4H-SiC [P63mc, No. 186], Sr_{Si}, substitutional site 2a, coordination number 4 with C ligands, mean bond length at the site 1.88 Å | DFT-r2SCAN (remark: the spin is unsure) | local moment on the Sr atom (charge +1, in its PAW sphere) 0.37 μB | local moment on the Sr atom (charge 0, in its PAW sphere) 0.24 μB | local moment on the Sr atom (charge -1, in its PAW sphere) 0.12 μB
bixbyite In2O3 [Ia-3, No. 206], Sr_{In}, substitutional site 8a, coordination number 6 with O ligands, mean bond length at the site 2.18 Å | DFT-r2SCAN (remark: this charge state isn't settled) | local moment on the Sr atom (charge +2, in its PAW sphere) 0.00 μB